optPBE-vdW gives TiAl3-type Pd3In (space group I4/mmm, tetragonal) a mean density of states in a window of roughly ±0.4 eV centred on E_F of 0.550 states/eV per atom. HSE predicts that YSi3 (space group I4/mmm, tetragonal) has a mean density of states in a window of roughly ±0.4 eV centred on E_F of 0.306 states/eV per atom. HSE12 predicts that Ni-site Cu (Cu(Ni)) (site 3 of 4) in RuNi (space group P3m1, trigonal) (6.25% Cu substitution) has a mean density of states in a window of roughly ±0.4 eV centred on E_F of 0.598 states/eV per atom. GGA-PBEsol predicts that NbPd6Sb (space group P4/mmm, tetragonal) has a mean density of states in a window of roughly ±0.4 eV centred on E_F of 0.616 states/eV per atom. HSEsol gives Ti2Ta2Co (space group I4/mmm, tetragonal) (remark: doubtful: the average over energy may be far from the value at the Fermi level itself, and can even change the other way) a mean density of states in a window of roughly ±0.4 eV centred on E_F of 0.846 states/eV per atom. r²SCAN+D3(BJ) gives S-site P (P(S)) (site 4 of 4) in TaWS4 (space group R3m, rhombohedral) (site fraction 1/16) a mean density of states in a window of roughly ±0.4 eV centred on E_F of 0.315 states/eV per atom. HSE predicts that Nb-site Hf (Hf(Nb)) (site 3 of 4) in Ta2Nb4As3P3 (space group P1, triclinic) (site fraction 1/16) has a mean density of states in a window of roughly ±0.4 eV centred on E_F of 0.184 states/eV per atom. r²SCAN+SOC gives ZrCuSi (space group Pnma) a mean density of states in a window of roughly ±0.4 eV centred on E_F of 0.409 states/eV per atom. mBEEF predicts that a neutral Sb vacancy (3-fold site) in KV3Sb5 (space group P6/mmm) (27-atom cell) has a mean density of states in a window of roughly ±0.4 eV centred on E_F of 0.408 states/eV per atom. BEEF-vdW predicts that Ba3LaTi4O12 (space group P4/mmm, tetragonal) has a mean density of states in a window of roughly ±0.4 eV centred on E_F of 0.202 states/eV per atom. HSE predicts that Ta2Nb7 (space group C2/m, monoclinic) has a mean density of states in a window of roughly ±0.4 eV centred on E_F of 1.135 states/eV per atom. GGA-PBEsol predicts that Cu substituting for Ru in CaRu2BGe2 (space group P4/mmm) (1 in 8) has a mean density of states in a window of roughly ±0.4 eV centred on E_F of 0.368 states/eV per atom. GGA-PBEsol gives a two-dimensional structure of HfTaS2Te2 a mean density of states in a window of roughly ±0.4 eV centred on E_F of 0.424 states/eV per atom. BEEF-vdW predicts that a neutral missing Zr atom (v(Zr)) (13-fold site) in Zr4Co7Ge3Si3 (space group R3m, rhombohedral) (34-atom simulation cell) (remark: doubtful: the average over energy may be far from the value at the Fermi level itself, and can even change the other way) has a mean density of states in a window of roughly ±0.4 eV centred on E_F of 0.555 states/eV per atom. GGA-PBEsol predicts that Sn-site Bi (Bi(Sn)) in CaGa2Sn (space group Pnma, orthorhombic) (site fraction 1/8) (remark: doubtful) has a mean density of states in a window of roughly ±0.4 eV centred on E_F of 0.303 states/eV per atom. r²SCAN+SOC gives Al-site Ir (Ir(Al)) in 211 MAX phase Ti2AlC (12.5% Ir substitution) a mean density of states in a window of roughly ±0.4 eV centred on E_F of 0.490 states/eV per atom.